Computed values

formula	symmetry	case	method	remark	ballistic conductance per width (Fermi level shifted by -0.2 eV) [G₀/nm]	ballistic conductance per width (Fermi level shifted by -0.1 eV) [G₀/nm]	ballistic conductance per width (Fermi level shifted by +0.1 eV) [G₀/nm]	ballistic conductance per width (Fermi level shifted by +0.2 eV) [G₀/nm]
cubic Pt	Fm-3m	freestanding 2.94 nm thick membrane with (100) surface orientation, made, d = 15 ML, current parallel to [001], T = 300 K	PBEsol	not checked against measurements	70.3	69.6	55.1	47.8